DFT results

Tl4AsP3S8Se8 (C2, No. 5), on the lattice of In4AsP3S8Se8
functional: DFT (PBEsol)
me*: 0.16 m₀

Ba2ScTaO6 (Pmm2)
functional: DFT (PBEsol)
remark: doubtful
me*: 0.48 m₀

Rb2K2Zn2SiGe (Cm), Cm order with 67% unlike pairs
functional: HLE16
me*: 0.89 m₀

MgAg2ZrSe4 (I-4), +1.2% biaxial strain in the (001) plane
functional: DFT (PBEsol)
me*: 0.68 m₀

Zn2Cd2SSeTe2 (Amm2, No. 38), -2.4% biaxial strain in the (001) plane
functional: DFT (PBEsol)
me*: 0.07 m₀

CO2 (carbon dioxide) (P21/c, No. 14)
functional: hybrid DFT (HSE06)
remark: doubtful
me*: 1.26 m₀

Ta2O5 (tantalum(V) oxide) (Pbam, No. 55)
functional: GLLB-SC
me*: 0.86 m₀

ScSbSe3 (P21/m, No. 11), -0.8% biaxial strain in the (001) plane
functional: r2SCAN+D3(BJ)
me*: 0.70 m₀

CaBNO5 (P3121, No. 152)
functional: DFT (r2SCAN)
me*: 1.55 m₀

C16H12N8S2 (P-1, No. 2)
functional: rVV10
remark: doubtful
me*: 5.38 m₀

YCr2AlO6 (R3, No. 146)
functional: TASK
remark: doubtful
me*: 1.66 m₀

Sn4H8N2S2 (C2/c, No. 15), +2% biaxial strain in the (001) plane
functional: r2SCAN+rVV10
me*: 0.67 m₀

C20H16Br2 (P-1, No. 2), at 4.5 GPa
functional: rVV10
me*: 1.17 m₀

1T-tin(IV) selenide, -0.75% biaxial strain in the (10-10) plane
functional: MS-PBEl
me*: 0.37 m₀
lab value: SnSe2 (P-3m1): electron mass = 0.4 m_e (single crystal, effective mass, n-type, uncertainty 0.2)

Hf2ZrPbO8 (P-42m, No. 111)
functional: mBEEF
me*: 0.98 m₀

C4H5N3O2 (P1, No. 1), at 6 GPa
functional: HSE06+D3
me*: 2.15 m₀